Calculated properties

[transition-state theory on rev-vdW-DF2//r2SCAN+rVV10] amorphous Si3N4 with 4.3 NH2 and 4.3 NH per nm², reaction [C5H9O2]* + Hf(NMe2)4 → NMe2* + [C5H9O2]Hf(NMe2)3 (Hf(NMe2)4 = tetrakis(dimethylamido)hafnium) at a full inhibitor layer of pivalic acid (bound by tBuCOOH + NH2* → C5H9O2* + NH3; 3.4 per nm²), 1.16 nm² cell, gas at 10 Pa (remark: not checked against measurements; from a constrained structure, not a true saddle; its edge-sharing tetrahedra may be unusually reactive; one patch of a glass that a learned potential made; other bonds change too; the final products' energy is unknown; the slab has a lower form; with estimated vibrations): log10 of the net turnover frequency in s⁻¹ at 150 °C, neglecting competing reactions = -69.7, log10 of the net turnover frequency in s⁻¹ at 250 °C, neglecting competing reactions = -57.6, log10 of the net turnover frequency in s⁻¹ at 350 °C, neglecting competing reactions = -49.4
[transition-state theory on optB88-vdW//r2SCAN+rVV10] a-SiO2 (4.1 OH/nm²), reaction OH* + BuSH → SBu* + H2O (BuSH = butanethiol), lateral cell area 1.45 nm², under 10 Pa of gas (remark: r2SCAN+rVV10 missed its lab check on sticking probabilities; one patch of a glass that a learned potential made; the slab has a lower form): log10 of the net turnover frequency in s⁻¹ at 150 °C, neglecting competing reactions = -7.2, log10 of the net turnover frequency in s⁻¹ at 250 °C, neglecting competing reactions = -6.1, log10 of the net turnover frequency in s⁻¹ at 350 °C, neglecting competing reactions = -5.3, log10 of the net turnover frequency in s⁻¹ at 450 °C, neglecting competing reactions = -4.7
[transition-state theory on r2SCAN+rVV10] clean (110) surface of tungsten, reaction Mo(MeCp)(CO)2(NO) → O* + C8H7MoNO2* (Mo(MeCp)(CO)2(NO) = dicarbonyl(methylcyclopentadienyl)(nitrosyl)molybdenum) at a full inhibitor layer of (dimethylamino)trimethylsilane (bound by SiMe3(NMe2) → SiC5H14N* + ½ H2; 2.0 per nm²), less one molecule per cell,, lateral cell area 1.48 nm², under 10 Pa of gas (remark: not checked against measurements; an upper limit; with estimated vibrations): log10 of the net turnover frequency in s⁻¹ at 150 °C, neglecting competing reactions = 4.2, log10 of the net turnover frequency in s⁻¹ at 250 °C, neglecting competing reactions = 4.2, log10 of the net turnover frequency in s⁻¹ at 350 °C, neglecting competing reactions = 4.1
[transition-state theory on optB88-vdW//r2SCAN+rVV10] amorphous Al2O3 with 7.2 OH per nm², reaction O-H* + MoO2Cl2 → O-MoO2Cl* + HCl at a full inhibitor layer of trichloro(propyl)silane (bound by Si(nPr)Cl3 + H* → SiC3H7Cl2* + HCl; 2.7 per nm²), less one molecule per cell,, 1.11 nm² cell, gas at 10 Pa (remark: not checked against measurements; a higher saddle may lie on the way; one patch of a glass that a learned potential made; the slab has a lower form; with estimated vibrations): log10 of the net turnover frequency in s⁻¹ at 250 °C, neglecting competing reactions = 2.8, log10 of the net turnover frequency in s⁻¹ at 400 °C, neglecting competing reactions = 1.9, log10 of the net turnover frequency in s⁻¹ at 550 °C, neglecting competing reactions = 1.4
[transition-state theory on optB88-vdW//r2SCAN+rVV10] clean (0001) surface of ruthenium, reaction [C2H3O2]* + Hf(MeCp)2Me(OMe) → Me* + [C2H3O2]Hf(MeCp)2(OMe)* (Hf(MeCp)2Me(OMe) = methoxo(methyl)bis(methylcyclopentadienyl)hafnium) at a full inhibitor layer of acetic acid (bound by AcOH → C2H3O2* + ½ H2; 7.6 per nm²), lateral cell area 1.57 nm², under 10 Pa of gas (remark: not checked against measurements; from a constrained structure, not a true saddle; the final products' energy is unknown; with estimated vibrations): log10 of the net turnover frequency in s⁻¹ at 150 °C, neglecting competing reactions = -50.1, log10 of the net turnover frequency in s⁻¹ at 250 °C, neglecting competing reactions = -41.4, log10 of the net turnover frequency in s⁻¹ at 350 °C, neglecting competing reactions = -35.4